According to r²SCAN+rVV10, trigonal Y7N3Te6 (P-31m) has a rigidity modulus of 27 GPa and a Young's modulus E of 70 GPa.
At the DFT-r2SCAN level, orthorhombic Zn2ScTi2TaO10 (Pbcm) shows a rigidity modulus of 63 GPa and a Young's modulus E of 170 GPa.
According to DFT-r2SCAN, monoclinic La2HfN3 (C2/m) has a rigidity modulus of 92 GPa and a Young's modulus E of 232 GPa.
According to DFT-r2SCAN, HfGeO4 (I41/amd) has a rigidity modulus of 95 GPa and a Young's modulus E of 251 GPa.
At the DFT-PBEsol level, cubic LiSr4B3N6 (Im-3m) shows a rigidity modulus of 43 GPa and a Young's modulus E of 108 GPa.
At the r²SCAN+D4 level, Ti2Nb4N3Cl5F (Cm) shows a rigidity modulus of 16 GPa and a Young's modulus E of 42 GPa.
At the DFT-r2SCAN level, YCu3I6 (P-31c) shows a rigidity modulus of 6 GPa and a Young's modulus E of 15 GPa.
At the DFT-r2SCAN level, cubic Mn3ZnC (Pm-3m) shows a rigidity modulus of 92 GPa and a Young's modulus E of 221 GPa.
According to r²SCAN+rVV10, monoclinic SnGeTe2 (Pm) has a rigidity modulus of 23 GPa and a Young's modulus E of 57 GPa.
According to DFT-r2SCAN, monoclinic Ni3ZnB2 (C2/m) has a rigidity modulus of 94 GPa and a Young's modulus E of 247 GPa.
According to r²SCAN+U, trigonal Mn3Si2O(PO4)6 (P-31c) has a rigidity modulus of 59 GPa and a Young's modulus E of 139 GPa.
At the r²SCAN+rVV10 level, triclinic PbNd3Sb4Se4S8 (P1) shows a rigidity modulus of 22 GPa and a Young's modulus E of 57 GPa.
According to DFT-r2SCAN, V4Os (I4/m) has a rigidity modulus of 88 GPa and a Young's modulus E of 236 GPa.
According to DFT-r2SCAN, trigonal Hf2CSb2 (P-3m1) has a rigidity modulus of 30 GPa and a Young's modulus E of 75 GPa.
At the DFT-r2SCAN level, monoclinic Na3Bi2O6 (C2) shows a rigidity modulus of 28 GPa and a Young's modulus E of 72 GPa.
At the DFT-r2SCAN level, orthorhombic ScMg2Ni (Cmcm) shows a rigidity modulus of 24 GPa and a Young's modulus E of 63 GPa.
At the DFT-r2SCAN level, cubic Li2HgCl4 (Fd-3m) shows a rigidity modulus of 8 GPa and a Young's modulus E of 23 GPa.
At the DFT-r2SCAN level, KNa2PO4 (I-42m) shows a rigidity modulus of 26 GPa and a Young's modulus E of 66 GPa.
At the r²SCAN+U level, monoclinic ZnMnAs2O7 (P21/c) shows a rigidity modulus of 41 GPa and a Young's modulus E of 110 GPa.
According to r²SCAN+rVV10, K16Cd8OTe15 (Pmn21) has a rigidity modulus of 7 GPa and a Young's modulus E of 18 GPa.
According to DFT-r2SCAN, weberite calcium pyroantimonate has a rigidity modulus of 96 GPa and a Young's modulus E of 240 GPa.
According to DFT-r2SCAN, Ba2YCu3O6 (P4/mmm) has a rigidity modulus of 46 GPa and a Young's modulus E of 119 GPa.
At the DFT-r2SCAN level, orthorhombic NiRu7B16 (Imm2) shows a rigidity modulus of 170 GPa and a Young's modulus E of 425 GPa.
At the DFT-r2SCAN level, FeCo7Si16 (Fm-3m) shows a rigidity modulus of 76 GPa and a Young's modulus E of 202 GPa.